compound & symmetry & system & theory & remark & result \\
\hline
gaseous Ru(allyl)(CO)3⁻ & - & singlet, anion of: (allyl)tricarbonylruthenium & ωB97X-D3(BJ) & - & zero-point vibrational energy (ZPVE) 2.590 eV \\
C dangling bond (backed by three Si, a C adatom over a second-layer C) with added H near the interface of SiO2 on the polar faces of 4H-SiC (model 2) & - & 0.4 Å into the amorphous SiO2 from interface 1, the Si face, (0001), of 4H-SiC against SiO2 & HISS & one site in one model; a lower structure may be missing; the defect moves or rebonds away from this site; the same calculation in HSE06 missed its lab check & H binding energy at fixed charge state q = +1 (free-atom reference, positive = bound) 2.17 eV; hydrogen binding energy referenced to the isolated atom (ε_F = E_VBM of 4H-SiC, positive if favorable) 3.97 eV \\
the gas-phase dissociative ionization e⁻ + Co(C2H4)2 → Co(C2H4)⁺ + C2H4 + 2 e⁻ & - & - & B2GP-PLYP-D3(BJ)//ωB97X-D3(BJ) & not checked against measurements; the double hybrid and the other functionals disagree & thermochemical threshold E_th(0 K) 6.95 eV \\
amorphous InGaO_x (In/Ga = 1/1) & - & O atom (bonded to 3 In and 1 Ga; to 2 In and 1 Ga without the defect; 3.32 Å from the defect) at interstitial H (charge +1; as a hydroxyl; nearest metals In at 2.7 Å, In at 2.7 Å, Ga at 2.8 Å, In at 2.8 Å and In at 2.9 Å) & DFT-r2SCAN & not checked against measurements; a learned potential made the glass; includes a lasting rearrangement of the glass; without the cell's charged background, about 0.2 eV higher per unit of positive charge; with the core hole its sign may differ & initial-state ΔBE(O 1s) vs. the O mean in the defect-free film 0.01 eV; O 1s binding energy shift without final-state effects, relative to the same atom in the absence of the defect 0.30 eV \\
the reaction RhCp(CO)2* → RhCp(CO)* + CO* on Rh(211) & - & - & r²SCAN+rVV10//rev-vdW-DF2 & the same calculation in rev-vdW-DF2 missed its lab check; a lower path, on which other bonds change too, may exist; the barrier may be far too high, as the path may not begin at the reactant's lowest pose; it probably has a faster way to split; the slab's lower magnetic state isn't used & TS energy vs. gas-phase reactant -4.67 eV \\
BCl3* → BCl2* + Cl* on Mo(321) precovered with 23.4 B/nm² & - & 1.11 nm² cell & harmonic transition-state theory on rev-vdW-DF2 & this method missed its lab check on clean surfaces' barriers; the surface itself rearranges; the layer rearranges into a lower form than its reference; an adsorbed state may be short-lived; the layer has a lower arrangement that the search missed; the saddle has no imaginary mode on a rigid slab; counts from the reactant's rearranged layer & log10 of the rate constant of the forward reaction in s⁻¹ at 200 °C 12.4; log10 of the rate constant of the forward reaction in s⁻¹ at 300 °C 12.5; log10 of the rate constant of the forward reaction in s⁻¹ at 400 °C 12.5 \\
CoSn-type RhPb & - & - & DFT-PBEsol & not checked against measurements; the lattice has imaginary phonons at 295 K in one or more functionals & A_FS (sum of spin-up and spin-down) 20.0 Å⁻²; ⟨v_F⟩ 7.99 ×10⁵ m/s; density of states at the Fermi level 0.338 states/(eV atom) \\
H-covered Si(110) & - & reaction SiCl2(g) + H* → SiHCl2* (insertion in a surface bond) at a surface Si atom, 1.25 nm² cell & RPBE//r²SCAN+rVV10 & not checked against measurements & E_ads before reaction (negative = bound) 0.08 eV; ΔE_rxn from the separated reactants to the product -1.00 eV \\
4H-SiC & P63mc & interstitial Ag & DD-RSH-CAM & a lower state may be missing; this method missed its lab check & upper limit of the stable charge-state range 2 e; q_min (lowest stable charge state) 0.00 e \\
surface reaction cyclo[CH2CH2CHCHCH](ads) → CpH(ads) + H(ads) on Al3Ti(110) with Al termination & - & - & r²SCAN+rVV10//rev-vdW-DF2 & the same calculation in rev-vdW-DF2 missed its lab check & activation energy (E_a) relative to the adsorbed reactant state 1.03 eV \\
gaseous LaC12H42N3Si6 in the saturated vapor over solid La2(C4H14NSi2)6 (C4H14NSi2 has SMILES C[SiH](C)[N-][SiH](C)C) & - & molecular crystal, space group P-1, 2 formula units per primitive cell & r²SCAN+rVV10//rev-vdW-DF2 & the same calculation in rev-vdW-DF2 missed its lab check on differences between like compounds; melting and decomposition are ignored & mole fraction at the temperature giving a vapor pressure of 1 Torr 1 \\
breaking of the Ga-As bond in a cluster model of GaAs, Ga(OH)2(H2O)-AsH2, on reaction with OH⁻ in the aqueous phase & - & 3 further explicit waters, etchant at 1 mol/L, hydrolysis & DLPNO-CCSD(T)/CBS//B3LYP-D4 plus ωB97M-V/SMD solvation & this method missed its lab check; the change with temperature is unreliable; the metal has fewer neighbors than in many solids, so may react far more easily than its film; the metal may hold too few waters; ωB97M-V's barriers on metals are below measured ones & decadic logarithm of the Eyring–Polanyi rate per bond in s⁻¹ at 80 °C with etchant at 1 mol dm⁻³ -0.2 \\
Si0.5Ge0.5(100)-(2×1), with one H on each dimer atom, after adsorbing 13.1 O per nm² & - & removal of one surface atom as SiO(g), 1.23 nm² cell & r²SCAN+rVV10 & not checked against measurements; a rebuilt layer, which a real surface needn't reach; an upper bound; one random arrangement of the alloy & removal energy of the most easily removed site found, with surface species providing any ligands 5.70 eV \\
polar orthorhombic (Pca21) HfO2 & - & (011) film at +3% biaxial strain, single domain, axis 1 the long one and 3 along the polarization as counted from fluorite & DFT-PBEsol & not checked against measurements & substrate-clamped piezoelectric constant d33,f in the out-of-plane direction -3.24 pm/V \\
c-BAs & - & oxygen incorporated on the arsenic sublattice, charge +1, O relaxed off the site & DFT-r2SCAN & - & off-centre shift of oxygen relative to the lattice site 0.57 Å \\
gas-phase reaction Mo(nPr)F5 → MoF5 + nPr & - & - & PBE0-D3(BJ) & - & Mo-C internuclear distance to the outgoing ligand in the undissociated reactant 2.135 Å; overall Wiberg-Mayer bond order between the leaving ligand and the rest of the complex 0.86; relaxed force constant of the breaking bond 178 N/m; sum of Bader atomic charges over the leaving ligand in the reactant -0.02 e; electronic bond dissociation energy without fragment relaxation 226 kJ/mol \\
CH2* dissociation to CH* and H* on C54-phase TiSi2(131) with mixed Si/Ti termination (indexed with a < b < c) & - & - & harmonic transition-state theory on rev-vdW-DF2 & this method missed its lab check on barriers & log10 of the rate constant of the forward reaction in s⁻¹ at 200 °C 5.6; log10 of the rate constant of the forward reaction in s⁻¹ at 300 °C 6.9; log10 of the rate constant of the forward reaction in s⁻¹ at 400 °C 7.9; common logarithm of the rate constant of the back reaction in s⁻¹ per site, at 300 °C and unit coverages 7.8 \\
a-Ta2O5 (4.7 OH/nm²) & - & reaction O-H* + Hf(NMe2)4 → O-Hf(NMe2)3* + HNMe2 (Hf(NMe2)4 = tetrakis(dimethylamido)hafnium) at a full inhibitor layer of butylphosphonic acid (bound by BuPO3H2 + OH* → PC4H10O3* + H2O; 4.7 per nm²), less one molecule per cell,, 1.27 nm² cell & HSE06-D3(BJ)//r²SCAN+rVV10 & not checked against measurements; a lower path may exist; from a constrained structure, not a true saddle; one patch of a glass that a learned potential made; the reference layer relaxed to a lower form; the slab has a lower form & TS energy relative to separated reactants 4.09 eV; transition-state energy relative to the adsorbed state 4.98 eV \\
oxidation by aqueous H2O2 of the Si-Si bond at a (100)-like Si(OH)F-Si edge site of the H-terminated Si10 cage model of silicon & - & 3 further explicit waters, etchant at 1 mol/L, multistep oxidation & ωB97M-V/SMD//B3LYP-D4 & this method missed its lab check & electronic energy of the pre-reaction complex with respect to the separated reactants -37.4 kJ/mol; electronic energy of the first saddle point (Si–O bond making with H transfer) relative to the separated-reactant asymptote -17.2 kJ/mol; ΔE_elec of the intermediate (adduct) vs. separated reactants -21.7 kJ/mol; electronic energy of the second transition state relative to the separated reactants (Si-O forms, Si-Si breaks, O-O breaks and H transfer) 4.5 kJ/mol; electronic energy ΔE of the product complex referenced to the free reactants -565.7 kJ/mol \\
wurtzite GaN & - & interstitial fluorine atom, charge 0, spin 1/2, about Cs symmetry, nucleus: F with 1 Ga at 1.87 Å and 1 N at 2.14 Å, part of the defect, 2.14 Å from the atom with the most spin & r²SCAN on HSE06 geometries & this charge is never the stable one & spin density integrated over the atom's Voronoi cell 0.077 electrons \\
Cu & Fm-3m & substrate-free layer, 0.76 nm thick, parallel to the (110) plane, 6 atomic layers, with 5.5 F atoms/nm² adsorbed in an ordered layer on the top face, 300 K, current along [001] & RPBE on rescaled r²SCAN geometries & not checked against measurements & Sharvin conductance per unit width with E_F shifted by -0.2 eV 6.62 G₀/nm; Sharvin conductance per unit width with E_F shifted by -0.1 eV 7.21 G₀/nm; Sharvin conductance per unit width with E_F shifted by +0.1 eV 8.15 G₀/nm; Sharvin conductance per unit width with E_F shifted by +0.2 eV 7.38 G₀/nm \\
w-InN & - & N vacancy, charge +3, no free-carrier scattering, 1e20 defects/cm³, averaged over directions & HSE06 (partly with r²SCAN force constants) + T-matrix and Boltzmann transport & the same calculation in r2SCAN missed its lab check on dopants that give free carriers; the defect's scattering is probably a little low; a lower structure may have been missed; this charge state may not be the stable one & lattice contribution to thermal conductivity at 300 K including boundary scattering with L_b = 20 nm 8.60 W/m·K; lattice contribution to thermal conductivity at 300 K including boundary scattering with L_b = 100 nm 16.5 W/m·K; lattice contribution to thermal conductivity at 300 K including boundary scattering with L_b = 1000 nm 27.2 W/m·K \\
amorphous Si3N4 surface with 4.3 NH2 nm⁻² and 4.3 NH nm⁻² & - & reaction N-H* + Hf(OtBu)4 → N-Hf(OtBu)3* + tBuOH (Hf(OtBu)4 = tetrakis(tert-butoxo)hafnium) at a full inhibitor layer of acetic acid (bound by AcOH + NH2* → C2H3O2* + NH3; 4.3 per nm²), less one molecule per cell,, 1.16 nm² cell & r²SCAN+rVV10 & not checked against measurements; crowded by its periodic images; its edge-sharing tetrahedra may be unusually reactive; one patch of a glass that a learned potential made; the slab has a lower form & transition-state energy relative to the adsorbed state 2.22 eV \\
H2* + Cl* → HCl* + H* on an Al/Sc-terminated Al3Sc(111) slab & - & - & r²SCAN+rVV10//rev-vdW-DF2 & the same calculation in rev-vdW-DF2 missed its lab check & activation barrier with respect to the separately adsorbed reactants 1.35 eV \\
Ge-substituted perovskite SrTiO3 (1 Ge on Ti sites per 8 formula units) & - & stress-free, space group R-3, pseudocubic axes a ≤ b ≤ c & DFT (LDA) & not checked against measurements; its symmetry isn't settled & a 3.843 Å; lattice constant b 3.843 Å; c-axis lattice constant 3.843 Å; V per formula unit 56.77 Å^3; average inter-octahedral bond angle at the shared anions 171.5 °; maximum deviation of the cell angles from 90° 0.1 ° \\
gaseous C2H6 & - & 10 Pa in 100 Pa of N2 & unimolecular rate theory on PBE0-D3(BJ) & the same calculation in ωB97M-V missed its lab check on main-group rates; faster routes may be missing & upper bound on the total one-step unimolecular decomposition rate constant, as log10(k/s⁻¹), at 100 °C -34.4; upper bound on the total one-step unimolecular decomposition rate constant, as log10(k/s⁻¹), at 200 °C -23.7; upper bound on the total one-step unimolecular decomposition rate constant, as log10(k/s⁻¹), at 300 °C -16.8; upper bound on the total one-step unimolecular decomposition rate constant, as log10(k/s⁻¹), at 400 °C -12.0 \\
gas-phase ion-pair formation e⁻ + TiCl(NMe2)2 → Ti(NMe2)2⁺ + Cl⁻ + e⁻ & - & - & B2GP-PLYP-D3(BJ)//ωB97X-D3(BJ) & not checked against measurements & thermochemical threshold E_th(0 K) 7.32 eV \\
a-In–Ga–Zn–O with cation ratio In:Ga:Zn = 2:1:1 & - & O atom (bonded to 2 In, 1 Ga and 1 Zn; 2.53 Å from the defect) at an O vacancy (charge 0; the missing O was bonded to 3 In and 1 Ga; nearest metals In at 1.5 Å, In at 1.9 Å, Ga at 2.4 Å, In at 2.8 Å and Zn at 3.2 Å) & DFT-r2SCAN & not checked against measurements; a learned potential made the glass; includes a lasting rearrangement of the glass; with the core hole its sign may differ & initial-state ΔBE(O 1s) vs. the O mean in the defect-free film 0.61 eV; O 1s binding energy shift without final-state effects, relative to the same atom in the absence of the defect 0.24 eV \\
SiBrN(CH3)2 on Si-terminated TiSi(210) (b < c < a setting) & - & - & rev-vdW-DF2 & - & shortest N–Ti bond length between adsorbate and surface 2.34 Å; shortest Si–Ti bond length between adsorbate and surface 2.42 Å; nearest-neighbour distance from adsorbate Si to surface Si 2.65 Å; shortest Br–Ti bond length between adsorbate and surface 2.77 Å; d_max(C-N) within the adsorbate 1.49 Å; intramolecular N–Si bond length of the adsorbed species 1.83 Å \\
trigonal Te & - & interstitial tungsten atom & r²SCAN+rVV10 & the spin is unsure; a lower state may be missing & no. of unpaired electrons for defect charge +3 1; no. of unpaired electrons for defect charge +1 1; no. of unpaired electrons for defect charge -1 1; W local moment for q = +3 (PAW sphere) 0.62 μ_B; W local moment for q = +1 (PAW sphere) 0.63 μ_B; W local moment for q = -1 (PAW sphere) 0.23 μ_B \\
amorphous InZnO_x (In/Zn = 5/1) & - & O atom (bonded to 3 In at 2.04 to 2.10 Å), defect-free, quenched sample 1 & DFT-r2SCAN & such values missed their lab check; a learned potential made the glass & C_Q (e²qQ/h) of ¹⁷O 5.03 MHz; EFG asymmetry parameter η 0.18 \\
TaN(001)/a-HfO2/TaN(001) stack with 4.8 extra O atoms per nm² & - & Ta atom (bonded to 2 O at 2.01 to 2.05 Å and 5 N at 2.22 to 2.26 Å; in the electrode's outer plane) in a stack & r²SCAN ΔSCF & atoms' shifts narrowly missed their lab check; one small model of the interface; the stack has a lower, rebuilt form & Ta 4f binding-energy shift from gaseous TaF5 (Fermi-level reference for the solid, vacuum-level reference for the gas) -10.61 eV; Ta 4f binding energy shift relative to the average peak position in the electrode interior 1.25 eV \\